## I4/mmm WSi2(110) on R-3 MgTiO3(0001)
r2SCAN+rVV10 results
remark: this method failed a lab check: work of separation
work of interfacial separation: 0.77 J/m^2

## La2O2Te(103) (I4/mmm)/CdS(110) (F-43m) interface
r2SCAN+rVV10 results
work of interfacial separation: 0.70 J/m^2
minimum interfacial distance: 2.26 angstrom
interface dipole potential: -1.32 eV